{"formula": "Sn7Ge", "sg": "P-43m", "xc": "WC", "remark": "doubtful: it includes the strain energy of another functional's geometry", "alloy formation energy referenced to the Fd-3m phases of germanium and tin [meV/atom]": 18.11}
{"formula": "Sn3Ge5", "sg": "P-43m", "xc": "GFN1-xTB (tight binding)", "alloy formation energy referenced to the Fd-3m phases of germanium and tin [meV/atom]": -183.4}